{"formula": "am-In2O3", "case": "O atom (bonded to 4 In; 4.00 Å from the defect) at interstitial H (charge -1; as a hydroxyl; nearest metals In at 2.6 Å, In at 2.7 Å, In at 2.7 Å, In at 2.9 Å and In at 3.5 Å)", "xc": "HSE06 on r²SCAN geometries", "remark": "such values missed their lab check; a learned potential made the glass; it may ionize in a larger cell; metals trap two of the electrons, and in HSE06 such forms are almost never as stable as charge +1; includes a lasting rearrangement of the glass; the sign means little, as η is near 1", "¹⁷O NMR quadrupolar coupling parameter C_Q [MHz]": -2.96}